Calculated properties

Calculations on the reaction OctPO3H2 → C8H18O3P* + H* (by O-H scission; OctPO3H2 = octylphosphonic acid) on amorphous HfO2 with 6.7 OH per nm² (2.39 nm² cell) with r2SCAN+rVV10 (remark: not checked against measurements; one patch of a glass that a learned potential made) yield an adsorbed-product state energy with respect to the isolated reactants of -2.91 eV.
With r2SCAN+rVV10, we obtain for the reaction MoOCl4 → MoOCl3* + Cl* on amorphous SiO2 with 4.1 F per nm² (1.45 nm² cell) (remark: not checked against measurements; one patch of a glass that a learned potential made; the slab has a lower form) an adsorbed-product state energy with respect to the isolated reactants of -0.93 eV.
Calculations on the reaction [C4H9S]* + TiI4 → I* + [C4H9S]TiI3* at a full inhibitor layer of butanethiol (bound by BuSH → C4H9S* + ½ H2; 5.6 per nm²), less one molecule per cell, on bare TiN(100) slab (lateral cell area: 1.78 nm²) with rev-vdW-DF2//r2SCAN+rVV10 (remark: not checked against measurements; in the adsorbed product the ligand only bridges to the surface; other bonds change too; the reference layer relaxed to a lower form) yield an adsorbed-product state energy with respect to the isolated reactants of 1.10 eV.